Computed values

At the r2SCAN+rVV10 level, dipotassium triselenide (Immm) shows a net magnetic moment of 0.00 μB per atom.
At the r2SCAN meta-GGA level, MoH (P42/mmc) shows a net magnetic moment of 0.00 μB per atom.
At the r2SCAN+rVV10 level, BaPb₂S₃ (Cmcm) shows a net magnetic moment of 0.00 μB per atom.
According to HSE06 hybrid DFT, As₂BaInLi (P2/m) has a net magnetic moment of 0.00 μB per atom.
According to r2SCAN meta-GGA, Ca₂MgPd₂ (Immm) has a net magnetic moment of 0.00 μB per atom.
According to r2SCAN+D4, GeO₄W (P2/c) has a net magnetic moment of 0.00 μB per atom.
At the DFT (PBE) level, Al₄Li₅Ru₂ (R3̄m) shows a net magnetic moment of 0.00 μB per atom.
According to DFT (PBE), Sc3CdN (Pm-3m) has a net magnetic moment of 0.00 μB per atom.
According to r2SCAN meta-GGA, NaNiSb2 (P-3m1) has a net magnetic moment of 0.00 μB per atom.
At the r2SCAN meta-GGA level, Nd₂O₂Se₃Ti (C2/m) (remark: 4f moments left out) shows a net magnetic moment of 0.00 μB per atom.
At the r2SCAN meta-GGA level, LuAuSi (P-6m2) shows a net magnetic moment of 0.00 μB per atom.
According to r2SCAN meta-GGA, Na2LiBr3 (P-3m1) has a net magnetic moment of 0.00 μB per atom.
According to r2SCAN meta-GGA, NBT (I4mm) has a net magnetic moment of 0.00 μB per atom.
According to r2SCAN meta-GGA, SrIn2Sn (P4/mmm) has a net magnetic moment of 0.00 μB per atom.
According to r2SCAN meta-GGA, Al₂OsSi₆W₃ (P4/mmm) has a net magnetic moment of 0.00 μB per atom.
At the r2SCAN meta-GGA level, NbH (I-4m2) shows a net magnetic moment of 0.00 μB per atom.
According to r2SCAN+rVV10, Br₅Cs₃HK (P6₃/m) has a net magnetic moment of 0.00 μB per atom.
According to r2SCAN meta-GGA, BaP₂Pb₂ (P3̄m1) has a net magnetic moment of 0.00 μB per atom.
At the r2SCAN+U level, Ni₂O₆U (C2/m) shows a net magnetic moment of 0.22 μB per atom.
According to r2SCAN+rVV10, ZnCl2 (R-3m) has a net magnetic moment of 0.00 μB per atom.
At the r2SCAN meta-GGA level, AgAlZr (F4̄3m) shows a net magnetic moment of 0.00 μB per atom.
According to r2SCAN meta-GGA, PdRhScTi (F4̄3m) has a net magnetic moment of 0.00 μB per atom.
At the r2SCAN+rVV10 level, lithium bisulfide (P4/nmm) shows a net magnetic moment of 0.00 μB per atom.
At the r2SCAN+rVV10 level, BaPtSe6 (R-3) shows a net magnetic moment of 0.00 μB per atom.
According to r2SCAN meta-GGA, Li₂N₂Si (I4̄2d) has a net magnetic moment of 0.00 μB per atom.
At the r2SCAN meta-GGA level, lanthanum tantalum oxynitride (Cc) shows a net magnetic moment of 0.00 μB per atom.
At the r2SCAN+rVV10 level, Cl₅CsZn₂ (P31m) shows a net magnetic moment of 0.00 μB per atom.
At the r2SCAN meta-GGA level, PbLuInS4 (Pnma) shows a net magnetic moment of 0.00 μB per atom.
According to r2SCAN+D4, LuBiO3 (R3c) has a net magnetic moment of 0.00 μB per atom.
According to r2SCAN+rVV10, Ni₃Sb₄Th₃ (I4̄3d) has a net magnetic moment of 0.00 μB per atom.
At the r2SCAN meta-GGA level, dilead trioxide (R3c) shows a net magnetic moment of 0.00 μB per atom.
At the r2SCAN meta-GGA level, lead metagermanate (R3̄) shows a net magnetic moment of 0.00 μB per atom.